DFT results

formula & symmetry & system & method & remark & result \\
\hline
TiN(100) (clean surface) & - & reaction Mo(PhEt)2 → Mo(PhEt)* + PhEt* (Mo(PhEt)2 = bis(ethylbenzene)molybdenum) at a full inhibitor layer of butanethiol (bound by BuSH → C4H9S* + ½ H2; 5.6 per nm²), less one molecule per cell,, A = 1.78 nm² per cell & rev-vdW-DF2//r2SCAN+rVV10 & not checked against measurements; from a constrained structure, not a true saddle; its electronic state is in doubt; the inhibitors move aside, over an unknown barrier; the reference layer relaxed to a lower form & reaction barrier from the adsorbed state 8.46 eV \\
gas-phase dissociation BMe3(PH3)⁺ → BMe3⁺ + PH3 & - & - & ωB97M-V//ωB97X-D3(BJ) & not checked against measurements & ΔE_diss(0 K) 1.06 eV \\
perovskite SrTiO3 with 1 Bi_Sr and 1 Li_Sr substitutions in 8 formula units & - & lowest arrangement found, stress-free, space group Pmm2, pseudocubic axes a ≤ b ≤ c & DFT (LDA) & not checked against measurements; its symmetry isn't settled; omits the quantum motion that keeps real SrTiO3 non-polar; includes local shifts around the defects & average polar displacement of Ti along a 0.000 angstrom; average b-axis polar displacement of titanium atoms 0.000 angstrom; polar displacement parallel to c averaged over titanium sites 0.162 angstrom \\
clean Cu(111) surface & - & Hf(NO3)4 adsorbed, in-plane cell area 0.88 nm², pressure of the gas 10 Pa & transition-state theory on rev-vdW-DF2//r2SCAN+rVV10 & this method missed its lab check on desorption; the adsorbed molecule has a nearly broken bond & log10(equilibrium coverage) of the molecularly adsorbed species at 250 °C, as a fraction of sites and with reactions neglected -7.7 \\
rhombohedral LiNbO3 & R3c & LiNbO3-type crystal, [01-1-1] shear loading on (01-12), cell otherwise free to relax & DFT (r2SCAN) & - & relative volume change at 15.8% shear strain 1.8 %; relative volume change at 16.6% shear strain 2.1 % \\
the reaction AlClI* → AlCl* + I* on Al/Co-terminated CoAl(110) & - & - & r2SCAN+rVV10//rev-vdW-DF2 & this method puts whole depositions too far uphill; a bond is so stretched that an adsorbate may be little more than its pieces; the slab's lower magnetic state isn't used & reaction energy at infinite separation of the adsorbed species -0.17 eV \\
hexagonal SiC & P63mc & single-layer Shockley stacking fault, (3,1) in Zhdanov's notation, in the (0001) plane, 4H crystal, layers counted towards the silicon face in Zhdanov notation, mobile electrons at 10×10²⁰ e⁻/cm³ & DFT (r2SCAN) & - & expansion normal to the fault plane -0.004 angstrom \\
reaction Al(CH3CH(CH2)CH3)2(CH3)* → Al(CH3CH(CH2)CH3)2* + CH3* on Al-terminated Al3Ta(110) & - & - & rev-vdW-DF2 & this method missed its lab check; a bond is so stretched that an adsorbate may be little more than its pieces & intrinsic activation energy of the surface step, from the adsorbed reactant 0.51 eV \\